Calculated properties

Compound  Space group  Functional  Calculated energy band gap [eV]  measured
IrAl2Si2  C2/m  r2SCAN  0.00  -
K₃AsSe₄  Pnma  HSE06  2.31  -
Nb₂O₅  Pmmn  HSE06  3.74  Nb2O5 (phase not stated): band gap = 3.4 eV (approximate)
Bi₂CdO₂Se₂  P4̄m2  HSE06  1.59  -
Ga2SiTe  I-42d  HSE06  1.45  -
Sb₂SiO₅  C2/c  HSE06  4.62  -
Nb₂B  I4/m  r2SCAN  0.00  -
Sc₂Se₃  Fddd  HSE06  1.46  band gap = 2.13 eV